Task: estimate the B3LYP result for orthorhombic Sc2SnO4 (No. 62).
Answer: computed band gap 3.76 eV

Q: What does hybrid DFT (HSE06) give for orthorhombic Zn6Pd3O6(BO3)2 (No. 65)?
A: The computed band gap is 2.30 eV.

Q: What does hybrid DFT (HSE06) give for Li3CuO2F2 (C2/m)?
A: The computed band gap is 2.54 eV.

Q: What does hybrid DFT (HSE06) give for rhombohedral NaTlO2 (No. 166)?
A: The computed band gap is 1.84 eV.